Ga2SnTe [I-42d] by r²SCAN+rVV10 -> ΔH_f -0.2 eV per atom
Mn3InO6 [Ia-3] by r2SCAN -> volume 11 Å3/atom
KNb(BO3)2 [R-3] by DD-r²SCANH with spin-orbit coupling -> DD-r2SCANH minimum direct gap minus fundamental gap 0.00 eV
NaBi4Mg2O4F9 [C2/c] by a calculation of effective masses (r²SCAN on HSE06's structure, without spin-orbit coupling) -> energy separation between the CBM and the opposite-spin conduction band edge 0.00 eV, splitting between the lowest and next conduction bands at the conduction band minimum 0.34 eV, minimum VB1–VB2 splitting over states near the VBM 0.04 eV, smallest principal effective mass of holes 5.50 mₑ, absolute VBM offset between spin channels 0.00 eV, VB1–VB2 splitting at the VBM 0.11 eV
BAsO3 [Cc] by r2SCAN -> magnetic moment per atom 0.0 μB per atom
Cu2SCl(101) [I-42d] by r2SCAN -> surface energy γ 0.3 J m-2
SmAcBe2O5 [P21/c] by r2SCAN -> mass per unit volume 7.59 g/cm^3, formation energy ΔE_cp relative to the most competing phases 29 meV/atom
ZnAuSCl [Pmc21] by HSEsol (remark: without LO-TO splitting) -> highest phonon wavenumber at q = 0 (without LO–TO splitting) 396 1/cm